Simulation summary

When the dissociation of Al(CH₃)₂Cl* into Al(CH₃)Cl* and CH₃* on the Al/Ir-terminated IrAl(110) surface precovered with 15.6 Ir atoms per nm² (slab cell with a surface area of 1.02 nm²) is calculated with rev-vdW-DF2 (remark: this method missed its lab check on clean surfaces' barriers; the clean surface's value is doubtful; further bonds break past the saddle), the energy of the transition state less that on the clean surface, both relative to the gas is -0.50 eV.
When the reaction chd* → cyclo[CH2CHCHCHCHCH]* + H* on Ir(111) precovered with 1.9 (MeCp) per nm² (1.61 nm² cell, chd: 1,3-cyclohexadiene) is calculated with r2SCAN+rVV10//rev-vdW-DF2 (remark: the same calculation in rev-vdW-DF2 missed its lab check on clean surfaces' barriers; the clean surface's cell may differ in width), the energy of the transition state less that on the clean surface, both relative to the gas is 0.60 eV.
When the reaction Ru(CH3)Cp(CO)2* → Ru(cyclo[CCHCHCHCH])(CH3)(CO)2* + H* on Ru(0001) precovered with 1.9 (Cp) per nm² (1.59 nm² cell) is calculated with rev-vdW-DF2 (remark: this method missed its lab check on clean surfaces' barriers; the clean surface's value is doubtful), the energy of the transition state less that on the clean surface, both relative to the gas is 0.06 eV.
When the reaction Al(CH3)2Cl* → Al(CH3)Cl* + CH3* on Al-terminated RuAl(100) precovered with 2.5 acac per nm² (1.61 nm² cell, acac: acetylacetonate) is calculated with RPBE//rev-vdW-DF2 (remark: the saddle has no imaginary mode on a rigid slab; it binds differently on the clean surface; the clean surface's cell may differ in width), the energy of the transition state less that on the clean surface, both relative to the gas is 1.13 eV.
We ran optB88-vdW//rev-vdW-DF2 on the reaction CO2* → CO* + O* on Rh(211) precovered with 9.4 CO per nm² (1.07 nm² cell) (remark: the same calculation in rev-vdW-DF2 missed its lab check on clean surfaces' barriers; it binds differently on the clean surface) and found that its energy of the transition state less that on the clean surface, both relative to the gas is 1.19 eV.
When the reaction AlH3(N(CH3)3)* → AlH3* + N(CH3)3* on Mo(110) precovered with 2.9 (CH3)3CN per nm² (slab cell with a surface area of 1.75 nm²) is calculated with r2SCAN+rVV10//rev-vdW-DF2 (remark: the same calculation in rev-vdW-DF2 missed its lab check on clean surfaces' barriers; the clean surface was searched harder than the layer; only an estimate, as no saddle converged; the clean surface's cell may differ in width), the energy of the transition state less that on the clean surface, both relative to the gas is 0.78 eV.
We ran rev-vdW-DF2 on the reaction Pt(CH3)3(Cp)* → Pt(CH3)2(Cp)* + CH3* on Si-terminated PtSi(011) (axes b < a < c) precovered with 3.8 N(CH3)2 per nm² (1.58 nm² cell) (remark: this method missed its lab check on clean surfaces' barriers; it binds differently on the clean surface) and found that its energy of the transition state less that on the clean surface, both relative to the gas is 0.91 eV.
When the reaction SiH2I2* → SiHI2* + H* on Ru/Si-terminated CsCl-type RuSi(110) precovered with 12.3 O per nm² (0.97 nm² cell) is calculated with optB88-vdW//rev-vdW-DF2 (remark: the same calculation in rev-vdW-DF2 missed its lab check on clean surfaces' barriers; the layer has a lower arrangement that the search missed; the surface itself rearranges; counts from the reactant's rearranged layer; the search may have missed a lower arrangement of the layer; may include a further rebuilding of the surface; it binds differently on the clean surface; the clean surface's value is doubtful), the energy of the transition state less that on the clean surface, both relative to the gas is 1.65 eV.
We ran optB88-vdW//rev-vdW-DF2 on the reaction SiH2I2* → SiHI2* + H* on Si-terminated TaSi2(10-12) precovered with 17.7 Ta per nm² (1.53 nm² cell) (remark: the same calculation in rev-vdW-DF2 missed its lab check on clean surfaces' barriers; the layer has a lower arrangement that the search missed; the surface itself rearranges; only an estimate, as no saddle converged; a reactant or product has no intact minimum; the clean surface's value is doubtful; it binds differently on the clean surface) and found that its energy of the transition state less that on the clean surface, both relative to the gas is 0.19 eV.
We ran r2SCAN+rVV10//rev-vdW-DF2 on the surface reaction Ni(CH₂CHCH₂)₂* → Ni(CH₂CHCH₂)(CH₂CCH₂)* + H* on silicon-terminated NiSi₂(111) precovered with 5.2 CH₃/nm² (slab cell with a surface area of 1.15 nm²) (remark: the same calculation in rev-vdW-DF2 missed its lab check on clean surfaces' barriers; the surface itself rearranges; it binds differently on the clean surface) and found that its energy of the transition state less that on the clean surface, both relative to the gas is 1.49 eV.
When the reaction SiH3N(CH3)2* → SiH2N(CH3)2* + H* on Co/Si-terminated CoSi(100) precovered with 0.6 iPr-dad per nm² (1.56 nm² cell, iPr-dad: 1,4-diisopropyl-1,4-diazabutadiene) is calculated with r2SCAN+rVV10//rev-vdW-DF2 (remark: the same calculation in rev-vdW-DF2 missed its lab check on clean surfaces' barriers; the slab's lower magnetic state isn't used; the clean surface's cell may differ in width), the energy of the transition state less that on the clean surface, both relative to the gas is 0.20 eV.
We ran RPBE//rev-vdW-DF2 on the reaction Cu(hfac)(vtms)* → Cu(CF3C(O)CC(CF3)O)(vtms)* + H* on Al-terminated θ-CuAl2(001) precovered with 21.9 Cu per nm² (1.83 nm² cell, hfac: hexafluoroacetylacetonate, vtms: vinyltrimethylsilane, SiC5H12) (remark: the surface itself rearranges; counts from the reactant's rearranged layer; the top may be too high, as its layer is in a higher form than the reactant's; the layer is metastable; the clean surface was searched harder than the layer; it binds differently on the clean surface) and found that its energy of the transition state less that on the clean surface, both relative to the gas is 1.07 eV.